DFT results

At the TPSS level, CsCl-type CsBr (-2.4% biaxial (110) strain at constant perpendicular cell length) (remark: doubtful) shows a hole mass (harmonic mean over directions) of 1.203 m_e.

At the r2SCAN+D3(BJ)+SOC level, ullmannite-type IrBiS (uniaxial strain ε = -1.2% along [001]) (remark: doubtful) shows a hole mass (harmonic mean over directions) of 0.384 m_e.